First-principles data

crystal, theory, remark, result
the reaction CHCC* → CH* + C2* on Ru(10-15), rev-vdW-DF2, this method missed its lab check, transition-state energy relative to the adsorbed reactant 1.07 eV
decomposition of surface-bound MoO2Cl2 to surface-bound MoOCl2 and oxygen adatom on Mo(111), RPBE//rev-vdW-DF2, it probably has a faster way to split, "transition-state energy relative to the adsorbed reactant 0.38 eV; transition-state level on the energy profile, with the gas-phase reactant as zero -3.88 eV"
the reaction Rh(EtCp)(CO)2* → Rh(CO)2* + (EtCp)* on Rh(111), optB88-vdW//rev-vdW-DF2, the same calculation in rev-vdW-DF2 missed its lab check; it probably has a faster way to split; DFT didn't follow the whole path, "transition-state energy relative to the adsorbed reactant 0.37 eV; transition-state level on the energy profile, with the gas-phase reactant as zero -3.05 eV"
CHCC(O)CHCCC* fragmentation step giving CHCC(O)CHC* + C2* on an Ir(211) slab, RPBE//rev-vdW-DF2, -, transition-state energy relative to the adsorbed reactant 1.59 eV